Calculated properties

## MnCN<sub>2</sub> in R-3m, rhombohedral
optB88-vdW results
largest local magnetic moment (spin contribution): 4.404 Bohr magnetons

## MgRh<sub>2</sub>Bi<sub>4</sub> (10-11) in R-3m, rhombohedral, 7.7 Å film
HISS results
density of states within about 0.2 eV of the Fermi energy: 0.437 states/eV per atom

## BaCu<sub>3</sub>S<sub>3</sub> in Pm-3n, cubic, neutral S self-interstitial (S<sub>i</sub>), 28-atom cell, from the pure elements
DFT-r2SCAN results
formation energy E<sub>f</sub>: 0.92 eV

## Hf<sub>3</sub>Mn<sub>2</sub>Ir (101) in P4/mmm, tetragonal, 12.0 Å film
DFT-r2SCAN results
net spin moment: 0.38 μ_B/atom

## Cr<sub>2</sub>CuN in Pmmn, orthorhombic
DFT-PBEsol results
Hill shear modulus: 59.66 GPa
isotropic Young's modulus in the Voigt–Reuss–Hill (VRH) scheme: 164.6 GPa
ν<sub>H</sub>: 0.380
polycrystalline P-wave velocity: 6.356 km/s
S-wave velocity of the polycrystalline material: 2.800 km/s
Debye temperature from elastic wave velocities: 438.2 K

## Zr<sub>5</sub>N<sub>5</sub>O<sub>2</sub> in C2/m, monoclinic
r2SCAN+D3(BJ)-ATM results
density of states within about 0.4 eV of the Fermi energy: 0.110 states/eV per atom

## KTlCu2Cl4 in I222, (010) surface, 11.0 Å film
DFT-r2SCAN results
E<sub>surf</sub>: 0.20 J m-2

## Ti<sub>2</sub>CoIn in P-1, triclinic
vdW-DF-C09 results
density of states within about 0.4 eV of the Fermi energy: 0.874 states/eV per atom

## BaMn<sub>2</sub>As<sub>2</sub>O in P4/mmm, tetragonal, neutral H in an interstitial position (H<sub>i</sub>), 24-atom cell
MGGAC results
density of states within about 0.4 eV of the Fermi energy: 0.357 states/eV per atom
DOS spin polarization near E<sub>F</sub>: 6.87 %
net spin magnetic moment per cell: 0.928 Bohr magnetons
largest local magnetic moment (spin contribution): 3.899 Bohr magnetons

## WSSe in Pnnm, orthorhombic, neutral missing W atom (VW), 24-atom cell, from the pure elements
HSE06+D3(BJ) results
remark: doubtful: it includes the strain energy of another functional's geometry
formation energy E<sub>f</sub>: 6.03 eV

## ordered Ga<sub>0.6</sub>Al<sub>0.4</sub>P<sub>0.2</sub>Sb<sub>0.8</sub> (11-20) in R3m, rhombohedral, 8.5 Å film
AM05 results
valence band maximum below the vacuum level: 4.64 eV

## Mn2AsSb in P-6m2, (11-20) surface, 3.7 Å film
PBEsol+DMFT results
largest local d moment surviving at long times in the paramagnet: 3.523 Bohr magnetons
max. d-shell μ<sub>inst</sub>: 3.694 Bohr magnetons

## Ba<sub>2</sub>LaTaO<sub>6</sub> in C2/m, monoclinic, Pb on the Ta site (PbTa), 1 in 4
PET-OMat-S (machine-learned potential) results
ΔE<sub>sub</sub>: 8.38 eV

## MnFeCo2Ni4 in P4/mmm, Ru substituting for Co (next to 4 Mn and 8 Ni), 1 in 8
DFT-r2SCAN results
density of states within about 0.4 eV of the Fermi energy: 0.625 states/eV per atom
DOS spin polarization near E<sub>F</sub>: -38.21 %
largest local magnetic moment (spin contribution): 3.495 Bohr magnetons

## ordered Mg<sub>0.25</sub>Zn<sub>0.75</sub>Se<sub>0.75</sub>Te<sub>0.25</sub> in P3m1, trigonal, Bi on the Te site (BiTe), 1 in 4
PET-OMat-S (machine-learned potential) results
ΔE<sub>sub</sub>: 1.89 eV

## CuI in P-3m1
r2SCAN+rVV10 results
calculated largest energy gap near the Fermi level: 2.087 eV
calculated energy separation between the highest filled and lowest empty states: 2.087 eV
measured: CuI (F-43m): band gap = 3.1 eV (approximate value)

## TaSn<sub>3</sub>S<sub>8</sub> in C2/m, monoclinic
MACE-MPA-0 (machine-learned potential) results
remark: doubtful: it includes the strain energy of another functional's geometry
formation energy per atom: -0.51 eV per atom

## ordered Ga<sub>0.25</sub>Al<sub>0.75</sub>P<sub>0.25</sub>As<sub>0.75</sub> in Amm2, orthorhombic, Ge on the As site (GeAs) (next to 4 Al), 1 in 18
AM05 results
remark: doubtful: it includes the strain energy of another functional's geometry
ΔE<sub>sub</sub>: 1.93 eV

## Ir<sub>3</sub>Cu<sub>2</sub> in R-3m, rhombohedral, Mn on the Ir site (MnIr) (next to 6 Cu and 6 Ir), 1 in 21
BEEF-vdW results
density of states within about 0.4 eV of the Fermi energy: 0.853 states/eV per atom
DOS spin polarization near E<sub>F</sub>: -0.66 %
net spin magnetic moment per cell: 4.558 Bohr magnetons
largest local magnetic moment (spin contribution): 3.392 Bohr magnetons

## LaIr<sub>2</sub>GeP in Cmme, orthorhombic, Pb on the Ge site (PbGe), 1 in 6
r2SCAN+rVV10+SOC results
remark: doubtful: it includes the strain energy of another functional's geometry
ΔE<sub>sub</sub>: 1.87 eV

## Ca1 Cl4 Mn1, Ga(Mn) in a sheet, 1 in 6
DFT-r2SCAN results
net spin magnetic moment per cell: 26 Bohr magnetons
largest local magnetic moment (spin contribution): 4.588 Bohr magnetons

## UCo (110) in I2<sub>1</sub>3, cubic, 13.2 Å film
SOGGA results
remark: doubtful: it includes the strain energy of another functional's geometry
E<sub>surf</sub>: 2.45 J m-2

## epsilon-InSe, Bi on the Se site (BiSe) (site 1 of 2), 1 in 16
PET-OMat-S+D3(BJ) (machine-learned potential) results
ΔE<sub>sub</sub>: 1.90 eV

## NaLiSeO<sub>4</sub> (100) in I-4, tetragonal, 5.3 Å film
DFT-PBEsol results
valence band maximum below the vacuum level: 6.60 eV